{"formula": "CsCdAsS3", "sg": "P21/c", "xc": "r²SCAN+rVV10 shifted to the HSE06 gap", "refractive index at 589 nm (perpendicular to the bc plane)": 2.15, "refractive index at 589 nm (along c)": 2.35, "refractive index at 589 nm (along b)": 2.35}
{"formula": "α-Hg2MoO4", "xc": "r²SCAN+rVV10", "gap slope with pressure [meV/GPa]": -98.6, "calculated gap slope with log volume [eV]": 5.21, "calculated least direct gap slope with log volume [eV]": 5.87, "hydrostatic bulk modulus [GPa]": 52.8}
{"formula": "Ta3Nb3Ir2", "sg": "Pmm2", "xc": "r2SCAN meta-GGA", "absorption of a small sphere in water (400 to 700 nm) [μm²/μm³]": 9.2, "absorption of a small sphere in water (700 to 1350 nm) [μm²/μm³]": 3.1}
{"formula": "NaTl2F7", "sg": "R-3m", "xc": "r2SCAN meta-GGA", "mean Bader charge (Na) [e]": 0.92, "mean Bader charge (Tl) [e]": 1.99, "mean Bader charge (F) [e]": -0.70}
{"formula": "NiAs-type CoS", "sg": "P63/mmc", "xc": "r2SCAN meta-GGA", "states at the Fermi level [per eV per atom]": 0.52}
{"formula": "MgGaRhO4", "sg": "P4122", "xc": "r2SCAN meta-GGA", "hole mass (in the ab plane) [m_e]": 2.2, "hole mass (along c) [m_e]": 3.0}
{"formula": "PbHgTc2O8", "sg": "R-3m", "xc": "HSE06 hybrid DFT", "calculated band gap [eV]": 1.35}
{"formula": "VNi12Si3", "sg": "P4/mmm", "xc": "r2SCAN meta-GGA", "net moment [μB per atom]": 0.01}
{"formula": "C15H11BrF3NO2S", "sg": "P21", "xc": "r²SCAN+rVV10", "calculated band gap [eV]": 3.85}
{"formula": "SrCaSb", "sg": "I4/mmm", "xc": "r²SCAN+rVV10", "energy above hull [meV/atom]": 0.0, "cohesive energy [eV/atom]": 3.44, "density [g/cm³]": 4.05, "formation energy with spin-orbit coupling [eV/atom]": -1.123}
{"formula": "MgRhPtIn", "sg": "F-43m", "xc": "r2SCAN meta-GGA", "electrons per atom (filled shells, In 5p)": 2.4, "band centre from the Fermi level (filled shells, In 5p) [eV]": -4.06}
{"formula": "Ba2BeUS5", "sg": "Cmc21", "xc": "r²SCAN+rVV10", "energy above hull [meV/atom]": 40, "cohesive energy [eV/atom]": 5.26, "density [g/cm³]": 4.95, "formation energy with spin-orbit coupling [eV/atom]": -1.964}